P at the Se position (P_Se) in MgSe [P4_2/mnm] (substituted fraction x = 1/16) was studied in optB88-vdW (remark: doubtful: it includes the strain energy of another functional's geometry), where its substitution energy E_sub equals 2.78 eV.
Cd at the Na position (Cd_Na) in CsNaSe [P4/nmm] (substituted fraction x = 1/8) was studied in DFT-PBEsol, where its substitution energy E_sub equals 1.78 eV.
Cd at the Mg position (Cd_Mg) in Ir2MgSc3 [P4/mmm] (substituted fraction x = 1/4) was studied in DFT (LDA) (remark: doubtful: it includes the strain energy of another functional's geometry), where its substitution energy E_sub equals -0.58 eV.
Within hybrid DFT (HSE06), Br at the S position (Br_S) (next to 2 Ac and 1 Y) in AcCs2S4Y [P2/m] (substituted fraction x = 1/16) (remark: doubtful: it includes the strain energy of another functional's geometry) is found to have a substitution energy E_sub of 1.07 eV.
Within hybrid DFT (HSE06), Y at the Ba position (Y_Ba) in AgAuBaMg2 [I4mm] (substituted fraction x = 1/5) is found to have a substitution energy E_sub of 0.25 eV.
Within DFT (r2SCAN), Cd at the Ag position (Cd_Ag) in AgBaPd [P-6m2] (substituted fraction x = 1/12) is found to have a substitution energy E_sub of -0.37 eV.
Within SevenNet-l3i5 (machine-learned potential), Na at the Ta position (Na_Ta) in double perovskite AlO6Sr2Ta (substituted fraction x = 1/4) is found to have a substitution energy E_sub of 12.61 eV.
Within DFT-PBEsol, Au at the Ni position (Au_Ni) in BMg2Ni3 [R-3m] (substituted fraction x = 1/12) is found to have a substitution energy E_sub of 0.24 eV.
Within hybrid DFT (HSE06), C substituting for B (site 2 of 6) in Na3B20 [P2/m] (1 in 40) is found to have a substitution energy E_sub of -0.94 eV.
Na at the Al position (Na_Al) (6-fold site) in Al3Pt2 [P-3m1] (substituted fraction x = 1/18) was studied in hybrid DFT (HSE06), where its substitution energy E_sub equals 2.49 eV.
Within DFT (r2SCAN), Zn at the In position (Zn_In) in Al4As3InP2 [I-4m2] (substituted fraction x = 1/5) is found to have a substitution energy E_sub of 0.71 eV.
Within hybrid DFT (HSE06), Ge at the Pb position (Ge_Pb) in Pb3Th5 [P6_3/mcm] (substituted fraction x = 1/12) is found to have a substitution energy E_sub of -0.48 eV.
As substituting for Se in CdHg2S2Se [Cmc21] (1 in 6) was studied in DFT (r2SCAN), where its substitution energy E_sub equals 1.86 eV.
Al at the Mg position (Al_Mg) in CuMgZr4 [P4/mmm] (substituted fraction x = 1/4) was studied in DFT-PBEsol, where its substitution energy E_sub equals -0.60 eV.
Zr at the Ti position (Zr_Ti) in NbO6Pb2Ti [P4/mmm] (substituted fraction x = 1/4) was studied in r2SCAN+SOC (remark: doubtful: it includes the strain energy of another functional's geometry), where its substitution energy E_sub equals -0.38 eV.
S at the P position (S_P) in GeMg3P4Rb2 [C222] (substituted fraction x = 1/16) was studied in DFT-PBEsol (remark: doubtful: the cell isn't fully relaxed), where its substitution energy E_sub equals -1.11 eV.
Within DFT (LDA), As at the C position (As_C) (site 6 of 6) in C3GeSi3Sn [P1] (substituted fraction x = 1/12) (remark: doubtful: it includes the strain energy of another functional's geometry) is found to have a substitution energy E_sub of 0.57 eV.
Within r2SCAN+D3(BJ)-ATM, O substituting for C in Hf4AuZnC2 [P-6m2] (1 in 8) is found to have a substitution energy E_sub of -3.18 eV.
Bi at the Sb position (Bi_Sb) (site 3 of 3) in Mo2Sb3 [C2/m] (substituted fraction x = 1/18) was studied in DFT (r2SCAN), where its substitution energy E_sub equals 0.70 eV.
Mo substituting for Ta in MgTiTa [P4/nmm] (1 in 8) was studied in DFT (r2SCAN), where its substitution energy E_sub equals -0.36 eV.
Within DFT (LDA), Sn at the Zn position (Sn_Zn) (site 4 of 7) in MgO8Zn7 [R3m] (substituted fraction x = 1/21) (remark: doubtful: it includes the strain energy of another functional's geometry) is found to have a substitution energy E_sub of 1.48 eV.
Lu at the Y position (Lu_Y) in Al11RuY [C2/m] (substituted fraction x = 1/4) was studied in DFT (r2SCAN), where its substitution energy E_sub equals 0.41 eV.
Within DFT (r2SCAN), Zn at the Pt position (Zn_Pt) in PtTa [Pmma] (substituted fraction x = 1/16) is found to have a substitution energy E_sub of 1.42 eV.
Bi substituting for Se (site 2 of 3) in La3CuSiSe7 [P63] (1 in 14) was studied in AM05 (remark: doubtful: it includes the strain energy of another functional's geometry), where its substitution energy E_sub equals 3.18 eV.